Simulation summary

Sn3SiGe4 [Fmm2]
functional: GFN1-xTB (tight binding)
SnGe–SiGe mixing energy (Pmma endmembers as reference): -6.312 meV atom⁻¹